{"compound": "ErAgTe₂", "space_group": "P3m1, trigonal", "method": "r2SCAN+rVV10", "formation enthalpy [eV per atom]": -1.02}
{"compound": "Sc6CoTe2", "space_group": "P-62m", "method": "r2SCAN", "formation enthalpy [eV per atom]": -0.69}
{"compound": "Ba₃Ru₂O₉", "space_group": "R-3m, rhombohedral", "method": "r2SCAN", "formation enthalpy [eV per atom]": -2.03}
{"compound": "Mo₂CrB₂", "space_group": "P4/mbm, tetragonal", "method": "r2SCAN", "formation enthalpy [eV per atom]": -0.43}
{"compound": "AgV₃O₈", "space_group": "P2₁/m, monoclinic", "method": "r2SCAN+D4", "formation enthalpy [eV per atom]": -2.26}
{"compound": "NbIBr2Cl", "space_group": "Immm", "method": "r2SCAN+rVV10", "formation enthalpy [eV per atom]": -1.07}
{"compound": "monoclinic rubidium tantalate", "method": "r2SCAN", "formation enthalpy [eV per atom]": -2.85}
{"compound": "BaNb₄O₆", "space_group": "P4/mmm, tetragonal", "method": "r2SCAN", "formation enthalpy [eV per atom]": -2.67}
{"compound": "HfW₂O₈ (hafnium tungstate)", "space_group": "C2/c, monoclinic", "method": "r2SCAN+rVV10", "formation enthalpy [eV per atom]": -2.73}
{"compound": "Tm2O2(CN2)", "space_group": "P-3m1", "method": "r2SCAN+rVV10", "formation enthalpy [eV per atom]": -2.51}
{"compound": "Pt₃Si₂", "space_group": "I4/mmm, tetragonal", "method": "r2SCAN", "formation enthalpy [eV per atom]": -0.35}
{"compound": "Sr₂PtGe₂", "space_group": "Immm, orthorhombic", "method": "r2SCAN", "formation enthalpy [eV per atom]": -0.79}
{"compound": "BaZnSn", "space_group": "P6₃/mmc, hexagonal", "method": "r2SCAN", "formation enthalpy [eV per atom]": -0.64}
{"compound": "cubic zinc telluride", "method": "PBEsol", "formation enthalpy [eV per atom]": -0.40, "experiment": "formation enthalpy = -120.5 kJ/mol (zincblende, 298 K)"}
{"compound": "Hf2Se", "space_group": "P63/mmc", "method": "r2SCAN+rVV10", "formation enthalpy [eV per atom]": -0.96}
{"compound": "BaGaBi₂", "space_group": "C2/c, monoclinic", "method": "r2SCAN", "formation enthalpy [eV per atom]": -0.58}